compound; space group; theory; theoretical energy band gap [eV]
Rh5Ir3O12; #146; HSE06; 2.1